{"compound": "O vacancy with added 2 H near the interface of orthorhombic Hf0.5Zr0.5O2(100) on amorphous SiO2", "system": "0.3 Å into the orthorhombic Hf0.5Zr0.5O2 from interface 1", "method": "HSE06", "remark": "one site in one model; the passivant doesn't stay bonded at the defect; not checked against measurements", "passivation reaction energy (negative if exothermic) exchanging atoms with H2 molecules (Fermi level at mid-gap of orthorhombic Hf0.5Zr0.5O2) [eV]": -0.45}
{"compound": "defect complex V_O + 2 H near the heterointerface of an amorphous SiO2 film on amorphous InGaZnO4", "system": "1.6 Å into the amorphous SiO2 from interface 1", "method": "HSE06", "remark": "one site in one model; the passivant doesn't stay bonded at the defect; includes a wider rearrangement of the stack; its depth differs with its charge; not checked against measurements", "DFT reaction energy of passivation against H2 molecules, EF at mid-gap in amorphous InGaZnO4 (negative values exothermic) [eV]": -3.14}
{"compound": "Cl on S's site with added H near the interface of amorphous HfO2 on monolayer MoS2", "system": "1.3 Å into the monolayer MoS2 from interface 1", "method": "HSE06+D3(BJ)", "remark": "one site in one model; not checked against measurements", "passivation reaction energy (negative if exothermic) exchanging atoms with H2 molecules (Fermi level at mid-gap of monolayer MoS2) [eV]": -1.47}
{"compound": "N dangling bond (backed by three Si) with added H near the interface of Si3N4 on Si(111)", "system": "5.1 Å into the amorphous Si3N4 from interface 1", "method": "HISS", "remark": "one site in one model; a lower structure may be missing; not checked against measurements", "energy of the passivation reaction with respect to free H2 molecules, for a Fermi level at the center of the Si bandgap (negative values exothermic) [eV]": -0.71}
{"compound": "defect complex V_O + 2 H near the heterointerface of an amorphous Al2O3 film on amorphous InGaZnO4", "system": "6.4 Å into the amorphous InGaZnO4 from interface 1", "method": "r2SCAN", "remark": "one site in one model; the defect moves or rebonds away from this site; a lower structure may be missing; the passivant doesn't stay bonded at the defect; its depth differs with its charge; not checked against measurements", "DFT reaction energy of passivation against H2 molecules, EF at mid-gap in amorphous InGaZnO4 (negative values exothermic) [eV]": -2.04}
{"compound": "Si dangling bond (backed by two C and one N) with added H near the interface of nitrided SiO2 on 4H-SiC(11-20)", "system": "0.7 Å into the 4H-SiC from interface 2", "method": "HSE06", "remark": "one site in one model; a lower structure may be missing; this method missed its lab check", "passivation reaction energy referenced to H2 molecules, with the Fermi level at midgap of 4H-SiC (negative = exothermic) [eV]": -1.64}
{"compound": "Sn on Ga's site with added H near the interface of amorphous Al2O3 on amorphous InGa3Zn2O8", "system": "6.3 Å into the amorphous InGa3Zn2O8 from interface 1", "method": "HISS", "remark": "one site in one model; includes a wider rearrangement of the stack; its depth differs with its charge; not checked against measurements", "DFT reaction energy of passivation against H2 molecules, EF at mid-gap in amorphous InGa3Zn2O8 (negative values exothermic) [eV]": -2.24}
{"compound": "Si(001)/Si2N2O interface", "system": "Si dangling bond (backed by three Si, a centre of the Pb family) with added H near the interface, 0.9 Å into the Si from interface 1", "method": "HISS", "remark": "one site in one model; a lower structure may be missing; the same calculation in HSE06 missed its lab check", "energy of the passivation reaction with respect to free H2 molecules, for a Fermi level at the center of the Si bandgap (negative values exothermic) [eV]": -1.05}
{"compound": "a Ge dangling bond (backed by three Si) with added H near the interface of SiO2 on relaxed Si0.75Ge0.25(001)", "system": "0.6 Å into the Si0.75Ge0.25 from interface 2", "method": "r2SCAN", "remark": "one site in one model; a lower structure may be missing; the same calculation in HSE06 missed its lab check", "ΔE_rxn for passivation at EF = (EC + EV)/2 of Si0.75Ge0.25 (molecular H2 reservoir, negative = exothermic) [eV]": -0.72}
{"compound": "SiO2 on (001) silicon (model 3)", "system": "Si dangling bond (backed by three Si, a model of the Pb1 centre) with added H near the interface, 1.1 Å into the Si from interface 1", "method": "HISS", "remark": "one site in one model; a lower structure may be missing; the same calculation in HSE06 missed its lab check", "energy of the passivation reaction with respect to free H2 molecules, for a Fermi level at the center of the Si bandgap (negative values exothermic) [eV]": -1.12}
{"compound": "oxygen vacancy with added hydrogen near the interface between Al2O3 and (001) silicon", "system": "0.2 Å into the amorphous Al2O3 from interface 1, the upper (001) face of Si against Al2O3", "method": "HSE06", "remark": "one site in one model; not checked against measurements", "energy of the passivation reaction with respect to free H2 molecules, for a Fermi level at the center of the Si bandgap (negative values exothermic) [eV]": 0.44}
{"compound": "O vacancy with added 2 H near the interface of amorphous HfO2 on monolayer WSe2", "system": "2.0 Å into the amorphous HfO2 from interface 1", "method": "HISS", "remark": "one site in one model; the defect moves or rebonds away from this site; includes a wider rearrangement of the stack; a lower structure may be missing; not checked against measurements", "passivation reaction energy (negative if exothermic) exchanging atoms with H2 molecules (Fermi level at mid-gap of monolayer WSe2) [eV]": -0.49}